V3Mn3Ga2N2 (space group P-4m2) / PBE / net magnetization: 0.39 Bohr magnetons per atom
C4Si (space group R-3m) / PBEsol / VRH shear modulus G: 271.2 GPa / Hill Young's modulus EH: 625.7 GPa / c11: 652.7 GPa / c12: 112.6 GPa / c13: 89.55 GPa